Simulation summary

wurtzite AlN in P63mc, Zr on Al's site next to a vacancy of N, charge -1, spin 1/2, about Cs symmetry, nucleus: Al with 3 N at 1.91 to 1.95 Å, 2.75 Å from the atom with the most spin | r²SCAN on HSE06 geometries (remark: the isotropic part lacks core polarization) | ²⁷Al isotropic hyperfine coupling constant -58.0 MHz | ²⁷Al dipolar hyperfine coupling b (A<sub>∥</sub> = a<sub>iso</sub> + 2b) -3.17 MHz